First-principles data

Task: estimate the PET-OMat-S (machine-learned potential) result for MgCd3S2Te2 [Cm].
Answer: shear modulus (Hill average) 15.35 GPa, Young's modulus (Hill average) 41.10 GPa, Poisson's ratio (Hill average) 0.338, longitudinal speed of sound in a polycrystal 3.655 km/s, transverse speed of sound in a polycrystal 1.806 km/s and elastic Debye temperature 194.2 K

Task: estimate the r²SCAN result for the (11$\bar{2}$0) GdPtP surface [P$\bar{6}$m2] (film thickness 10.3 Å) (remark: doubtful: it includes the strain energy of another functional's geometry).
Answer: surface energy 1.48 J/m2